a-SiO$_2$ (4.1 Si-CH$_3$/nm²), surface O atom (bonded to 2 Si; 2.9 Å below the adsorbate-free surface's top heavy atom) beside reacted acetylacetone (enol) (turned into C6H11O2 (with CH3 from the slab, on Si)), 0.69 nm⁻² coverage / PBEsol ΔSCF on r2SCAN+rVV10 geometries (remark: its lab check passed, but had no case like this; one small patch, and a learned potential made the glass; other products may be lower) / core-level O 1s binding energy (from the vacuum level of the adsorbate-free surface, calibrated to one measured line) 537.33 eV / core-level O 1s binding-energy shift (relative to the substrate's own line) 0.02 eV
amorphous HfO2 with 6.7 OH per nm², O atom (bonded to H and O, and to Hf of the surface; donating an H bond to O) of intact adsorbed H2O2, coverage 0.84 per nm² / r2SCAN ΔSCF on r2SCAN+rVV10 geometries (remark: its lab check passed, but had no case like this; one small patch, and a learned potential made the glass; less sure, as electrons probably drifted into a level that the hole pulls down) / core-level O 1s binding energy (from the vacuum level of the adsorbate-free surface, calibrated to one measured line) 538.24 eV / core-level O 1s binding-energy shift (relative to the substrate's own line) 3.89 eV / final-state (screening) part of the O 1s shift (relative to the substrate's own line) 1.24 eV